Simulation summary

r²SCAN run on WNi₂ZnO₆ in R3, #146, neutral missing oxygen atom finished: total magnetic moment change ΔM upon vacancy formation = 0.00 μB
r2SCAN+rVV10 run on (321) A15 IrTi₃ surface finished: γ_surf = 2.4 J/m^2